r2SCAN+rVV10//rev-vdW-DF2 predicts that the reaction Sc(CH3)I2* + H* → ScI2* + CH4* on Al/Sc-terminated Al3Sc(111) (remark: the same calculation in rev-vdW-DF2 missed its lab check; the saddle is only one stage's, and another may be higher; DFT didn't follow the whole path) has an activation energy Ea (reference: reactants adsorbed separately) of 0.89 eV.
optB88-vdW//rev-vdW-DF2 gives CH2CCHC* + O* → CHCCHC* + OH* on Rh(111) (remark: the same calculation in rev-vdW-DF2 missed its lab check) an activation energy Ea (reference: reactants adsorbed separately) of 1.59 eV.
r2SCAN+rVV10//rev-vdW-DF2 predicts that CH3CHC(O)CHCHCHC* + O* → CH3CHC(O)CCHCHC* + OH* on Ir(111) (remark: the same calculation in rev-vdW-DF2 missed its lab check) has an activation energy Ea (reference: reactants adsorbed separately) of 1.40 eV.
r2SCAN+rVV10//rev-vdW-DF2 predicts that the W(110) surface reaction step Al(CH3)2(s) + WF6(s) → Al(CH3)2F(s) + WF5(s), with (s) denoting an adsorbed surface species (remark: the same calculation in rev-vdW-DF2 missed its lab check; an adsorbed state has a lower form, perhaps behind a barrier; only an estimate, as no saddle converged; the top lies below the separated reactants or products) has an activation energy Ea (reference: reactants adsorbed separately) of -0.08 eV.
RPBE//rev-vdW-DF2 gives the reaction iPr-amd* + O* → CH3CH(CH2)NC(CH3)NCH(CH3)CH3* + OH* on Co(0001) (iPr-amd: N,N'-diisopropylacetamidinate) an activation energy Ea (reference: reactants adsorbed separately) of 1.95 eV.
rev-vdW-DF2 gives the reaction Nb(N(CH3)2)5* + H* → Nb(N(CH3)2)4* + HN(CH3)2* on Si-terminated NbSi2(10-12) (remark: this method missed its lab check; the saddle is only one stage's, and another may be higher; DFT didn't follow the whole path) an activation energy Ea (reference: reactants adsorbed separately) of 0.50 eV.
optB88-vdW//rev-vdW-DF2 predicts that the step from cyclo[C(C(CH2)(CH3))CH(O)CHC(CH2)CHCH]* and O* (initial state) to cyclo[C(C(CH2)2)CH(O)CHC(CH2)CHCH]* and OH* (final state) on the Ru(0001) facet (remark: the same calculation in rev-vdW-DF2 missed its lab check) has an activation energy Ea (reference: reactants adsorbed separately) of 1.21 eV.
rev-vdW-DF2 gives the reaction SiCl* + H* → HCl* + Si* on Si-terminated tetragonal MoSi2(112) precovered with 7.3 Si per nm² (1.24 nm² cell) (remark: this method missed its lab check on clean surfaces' barriers; the surface itself rearranges; the layer rearranges into a lower form than its reference; the barrier may be too high, as the path starts above the reactants' lowest state; the search may have missed a lower arrangement of the layer) an activation energy Ea (reference: reactants adsorbed separately) of 1.85 eV and a reverse activation energy relative to the separately adsorbed products of 0.49 eV.